* B3NO6 (space group P1), start: HSE06: G0W0 from HSE06 lowest direct HSE06+G0W0 bandgap 5.82 eV, smallest vertical gap relative to the band gap E_g, both from HSE06-based G₀W₀ 0.00 eV